r2SCAN ΔSCF on r2SCAN+rVV10 geometries gives a W atom (in C5O5W; bonded to 5 C, and to 3 Ir of the surface) of the adsorbed product of the step W(CO)6 → W(CO)5* + CO* on Ir(111) (clean surface) (coverage 0.98 × 10¹⁴ cm⁻²) (remark: its lab check passed, but had no case like this; its calibration, in a metal, may not carry over; the product may have lower forms; less sure for a transition metal in a compound) a W 4f7/2 binding energy (referenced to the Fermi level, calibrated to one measured line) of 30.96 eV.

PBEsol ΔSCF on r2SCAN+rVV10 geometries gives a W atom (bonded to 6 F, and to O of the surface) of intact adsorbed WF6 on clean m-ZrO₂(1̄11) (coverage 0.75 × 10¹⁴ cm⁻²) (remark: its lab check passed, but had no case like this; its calibration, in a metal, may not carry over; at best metastable, as a reacted form is lower; less sure, as electrons probably drifted into a level that the hole pulls down; functionals disagree widely; less sure for a transition metal in a compound) a W 4f7/2 core ionization energy (relative to the vacuum level of the surface with no adsorbate, calibrated using one experimental peak) of 42.07 eV.

RPBE ΔSCF on r2SCAN+rVV10 geometries predicts that a W atom (bonded to 5 Cl, and to 2 Mo of the surface) of intact adsorbed WCl5 on bare Mo(110) (coverage 0.89 per nm²) (remark: its lab check passed, but had no case like this; its calibration, in a metal, may not carry over; at best metastable, as a reacted form is lower; less sure for a transition metal in a compound) has a W 4f7/2 binding energy (referenced to the Fermi level, calibrated to one measured line) of 31.65 eV.

RPBE ΔSCF on r2SCAN+rVV10 geometries predicts that a surface W atom (bonded to 2 O and 10 W, and to O of the adsorbate; 1.1 Å below the adsorbate-free surface's top heavy atom; one of 2 alike) beside reacted MoO2Cl2 (split into ClMoO2 (on W) and Cl (on W)) on W(110) surface with a 1/2 ML (2×1) oxygen overlayer in threefold sites (coverage 0.88 × 10¹⁴ cm⁻²) (remark: its lab check passed, but had no case like this; other products may be lower) has a W 4f7/2 binding energy (referenced to the Fermi level, calibrated to one measured line) of 31.91 eV and a W 4f7/2 binding energy shift relative to the substrate peak of 0.52 eV.

PBEsol ΔSCF on r2SCAN+rVV10 geometries predicts that a W atom (bonded to 6 F, and to As of the surface) of intact adsorbed WF6 on clean GaAs(110) (coverage 0.74 × 10¹⁴ cm⁻²) (remark: its lab check passed, but had no case like this; its calibration, in a metal, may not carry over; less sure, as electrons probably drifted into a level that the hole pulls down; less sure for a transition metal in a compound) has a W 4f7/2 core ionization energy (relative to the vacuum level of the surface with no adsorbate, calibrated using one experimental peak) of 40.58 eV.

PBEsol ΔSCF on r2SCAN+rVV10 geometries gives a W atom (in a molecule with no bond to the surface; bonded to 4 N) of intact adsorbed W(NtBu)2(NMe2)2 on α-cristobalite SiO₂(101) surface with 2.4 OSi(CH3)3 and 2.4 OH groups per nm² (coverage 0.61 × 10¹⁴ cm⁻²) (remark: its lab check passed, but had no case like this; one of several forms of this termination; its calibration, in a metal, may not carry over; less sure for a transition metal in a compound) a W 4f7/2 core ionization energy (relative to the vacuum level of the surface with no adsorbate, calibrated using one experimental peak) of 37.19 eV.

r2SCAN ΔSCF on r2SCAN+rVV10 geometries gives a W atom (in ClO2W; bonded to 2 O and Cl, and to Cu of the surface) of reacted WO2Cl2 (split into ClO2W (on Cu) and Cl (on Cu)) on bare Cu(111) (coverage 1.14 per nm²) (remark: its lab check passed, but had no case like this; its calibration, in a metal, may not carry over; other products may be lower; less sure for a transition metal in a compound) a W 4f7/2 binding energy (referenced to the Fermi level, calibrated to one measured line) of 32.99 eV.

RPBE ΔSCF on r2SCAN+rVV10 geometries predicts that a W atom (bonded to 5 Cl, and to 4 Al of the surface) of intact adsorbed WCl5 on Al(111) (clean surface) (coverage 0.91 × 10¹⁴ cm⁻²) (remark: its lab check passed, but had no case like this; may be in another magnetic state; its calibration, in a metal, may not carry over; less sure for a transition metal in a compound) has a W 4f7/2 binding energy (referenced to the Fermi level, calibrated to one measured line) of 31.55 eV.